Calculated properties

r2SCAN+rVV10 predicts that La4Bi2S9 (Pnma) has an electrons per atom (filled shells, La 5d) of 1.7, an electrons per atom (filled shells, La 4f) of 0.2, a band centre from the valence band top (filled shells, La 4f) of -1.54 eV, an electrons per atom (filled shells, Bi 6s) of 2.0, a band centre from the valence band top (filled shells, Bi 6s) of -9.96 eV and an electrons per atom (filled shells, Bi 6p) of 2.1.